r²SCAN+rVV10 gives a ZnSnAs2(100)/InP(100) heterostructure, lattice match 2 (remark: not checked against measurements) a valence band step from the substrate to the film of 0.50 eV and a conduction band step from the substrate to the film of -0.28 eV.